formula & symmetry & functional & result \\
\hline
WSiC2 & P63mc & DFT-PBE & cell parameter a 3.105 Å; c-axis lattice parameter 11.28 Å; theoretical density 8.319 g/cm^3; average distance from each atom to its closest neighbor 1.942 Å; mean separation ⟨d⟩ between tungsten and its 4 closest neighbors 2.065 Å \\
HfZr2MoN4 & Cm & DFT-r2SCAN & density of electronic states g(E) within roughly 0.4 eV on either side of the Fermi level 0.456 states/eV per atom \\